formula & space group & theory & result \\
\hline
rhombohedral LuGa(BO$_{3}$)$_{2}$ (10$\bar{1}$4) surface & #148 & r²SCAN & surface formation energy 0.91 J/m2 \\
AcAlO3 & Pm-3m & r²SCAN & theoretical smallest direct band-gap energy E$_{g}$,dir 4.73 eV \\